Computed values

formula; system; functional; bond length averaged over the Ga adatom's bonds to the host lattice [angstrom]; average Ga–substrate bond length for Ga incorporated in the top layer [angstrom]
otherwise bare Si(001)-2×1 surface with a full top layer of As atoms; reaction Ga (adatom) + As (top layer) → Ga (top layer) + As (adatom) (incorporation of an adatom), 2.36 nm² slab cell; r2SCAN+rVV10; 2.69; 2.54